DFT results

Crystal & Case & Theory & Remark & Result \\
\hline
rutile modification of TiO$_2$ & (001) film clamped to the lattice of WO2, space group I-4, the ideal rutile cell's axes a ≤ b, single domain at 0 K and fixed strain & LDA & the same calculation in r2SCAN+rVV10 missed its lab check; undoped rutile TiO2 comes out much too soft & Tr(ε$_{static}$)/3 47.6; out-of-plane ε(0) 72.3; ε$_a$(0) 35.2; static permittivity in the b direction 35.2; static permittivity ε$_c$ 72.3 \\
tetragonal (P42/nmc) ZrO2 with La on 12.5% of the cation sites, Ge on 6.25% of the cation sites and compensating vacancies on 3.12% of the O sites & stress-free, one quasi-random Zr26La4Ge2O62 cell & r2SCAN+rVV10 & this method missed its lab check; the tetragonal cell is distorted, and is tetragonal only on average & mean strain-clamped static permittivity, electronic plus ionic 32.7; lowest principal clamped static permittivity ε^S 28.9; ε$_2$^S (static, ε$_1$^S ≤ ε$_2$^S ≤ ε$_3$^S, principal values) 32.2; ε$_{max}$^S (static, largest principal value) 36.9 \\